Calculated properties

compound, system, theory, remark, net charge of the adsorbed species by Bader partitioning [e], vacuum energy level shift on adsorption [eV]
Si(100)-(2×1) with one Cl on each dimer atom and adsorbed PCl3, associative (non-dissociative) adsorption at 0.85 nm⁻², r2SCAN+rVV10, -, 0.00, 0.23
HCl adsorbed on fluorinated rutile TiO2(110) with 5.2 terminal and 5.2 bridging F per nm², associative (non-dissociative) adsorption at 0.87 nm⁻², r2SCAN+rVV10, "the surface is metastable, as it has a lower form", 0.02, 0.19